## SiC: 4H-SiC with 2 N and 1 O added, and 1 C and 1 Si removed, in charge state −1, structure 4b2667
Our DFT code (PBEsol) results
energy referenced to the starting point: -1.75 eV

## CuGaSnSe4 (I-4), (100)-oriented surface, against: TiO2
band alignment (HSE06, as a correction to r2SCAN+rVV10) results
CBO with respect to rutile TiO2 (HSE06, lowest-energy surface): 0.00 eV
HSE06 valence band offset E_v(rutile TiO2) − E_v(material): -1.98 eV
HSE06 minimum band offset relative to rutile TiO2: -1.98 eV

## Zr5Ga2Si (Cmcm)
r2SCAN results
ρ_calc: 6.47 g/cc
decomposition energy (negative if stable): 8 meV atom⁻¹
cohesive energy per atom: 5.53 eV atom⁻¹
electronic density of states at the Fermi level N(E_F): 0.53 per eV per atom

## CsCl-type ScPt, (211)-oriented surface
r2SCAN+rVV10 results
WF: 3.51 eV

## K2ZnP2O7 (C2)
r2SCAN results
total magnetic moment per atom: 0.00 μB per atom

## Al2O3: the α-Al2O3(0001) surface with 1 O and 3 H added, structure f0bbce
Our DFT code (PBEsol) results
energy referenced to the starting point: -0.54 eV

## 10^19.43 cm⁻³ Be-doped BAs from growth at 700 °C and anion share 0.25
HSE (25% exact exchange, 33% in cubic BN) defect energies in mass action results
log₁₀ of the free-hole density n_h in cm⁻³: 19.43
dopant supersaturation: 0.396 eV

## antiperovskite Ca3SbN, (100)-oriented surface
r2SCAN+rVV10 results
remark: may be polar
E_surf: 1.16 J/m2

## SiO2: α-quartz with 2 C, 1 O and 2 H added, structure edc1cc
Our DFT code (PBEsol) results
energy referenced to the starting point: -0.58 eV

## 4H-PbI2 (P6_3mc), interstitial hydrogen (H_i)
the study of a defect (r2SCAN+rVV10, against HSE06's band edges) results
E_form (mid-gap Fermi level, growth conditions favoring the defect): 2.04 eV

## Pd(111), 200 °C
RPBE harmonic vibrations results
metal–CO stretching frequency for on-top CO: 446 cm^-1

## Rb2Li6Pd (P-3m1)
r2SCAN results
heat of formation: -0.05 eV atom⁻¹

## CdTe:As,Cl ([As] = 10^17.3 cm⁻³, [Cl] = 10^16.8 cm⁻³) grown at 420 °C with anion share 0.2
VASP (PBEsol) results
log₁₀ of the free-hole density n_h in cm⁻³: 17.07
acceptor level measured from the valence-band edge: 0.0498 eV
common logarithm of the solubility per cubic centimeter: 18.65
dopant supersaturation: -0.0948 eV

## Cr³⁺:Cs2LiScCl6 (p = 8 GPa)
VASP and PySCF (embedded CASSCF) results
⁴T_2 vertical excitation energy: 1.656 eV
⁴T_2 absorption–emission Stokes shift: 0.274 eV
energy of the emitted photon: 1.382 eV

## CaAuPb (P-6m2), (11-20)-oriented surface
r2SCAN results
WF: 3.79 eV

## Tl2CuScCl6 (R3)
r2SCAN+rVV10 results
calculated minimum direct energy gap: 2.32 eV